Formula & System & Method & Remark & In 1s BE shift (initial state only) vs. mean In BE of the defect-free film [eV] & Initial-state ΔBE(In 1s) vs. the same atom without the defect [eV] \\
\hline
amorphous InGaZnO4 & In atom (bonded to 6 O; 3.89 Å from the defect) at interstitial H (charge -1; as a hydroxyl; nearest metals In at 2.5 Å, In at 2.5 Å, In at 2.6 Å, Zn at 2.9 Å and Ga at 3.1 Å) & r2SCAN meta-GGA & not checked against measurements; a learned potential made the glass; metals trap two of the electrons, and in HSE06 such forms are almost never as stable as charge +1; includes a lasting rearrangement of the glass; without the cell's charged background, about 0.2 eV higher per unit of positive charge; with the core hole its sign may differ & -0.01 & 0.10 \\